* Ag4SbTe (P4/mmm, no. 123): r²SCAN interband ε2 (0.5 eV) 17, interband ε2 (0.75 eV) 14, interband ε2 (1 eV) 14, interband ε2 (1.25 eV) 14, interband ε2 (1.5 eV) 14, interband ε2 (2 eV) 12
* Sc2NiAs2 (P63mc): r²SCAN shear modulus 64.2 GPa, Young's modulus 161 GPa, Poisson ratio 0.26, density 5.66 g/cm³, hydrostatic bulk modulus 109 GPa, universal anisotropy index 0.10